{"formula": "clean Si0.5Ge0.5(100)-p(2×2) with asymmetric dimers after uptake of 0.8 HF/nm²", "case": "periodic surface cell, 1.23 nm² in area", "xc": "r²SCAN+rVV10", "remark": "from a provisional projection; one random arrangement of the alloy", "baseline mean ICOHP per surviving Ge–Si back bond, prior to modification, surface Ge that goes on to bond 1 added H [eV]": -4.84, "mean ICOHP of the intact Ge–Si back bonds after modification, for surface Ge bonded to 1 added H [eV]": -5.18}